First-principles data

SrBe2P2 in P-3m1 by r2SCAN+rVV10 => total magnetic moment per atom 0.00 Bohr magnetons per atom
Pd<sub>13</sub>Ni<sub>3</sub>(111) slab in #38 by DFT (r2SCAN) => surface energy σ 1.52 J m⁻²